Crystal; System; Functional; Remark; Segregation energy from its most stable site in bulk Ru (negative if bound) (most stable site) [eV]
Ag at the symmetric (112̄4)[11̄00] tilt GB in Ru (hcp); 1.55 solute atoms per nm²; DFT (PBEsol); the same calculation in r2SCAN missed its lab check; -1.20